Calculated properties

Formula	System	Method	Remark	Segregation energy from a substitutional site in bulk NiSi (negative if bound) (most stable site) [eV]
Mn on the Si site at the (110) twin boundary in MnP-type NiSi	solute coverage of one atom per 0.68 nm²	r2SCAN meta-GGA	not checked against measurements	-0.71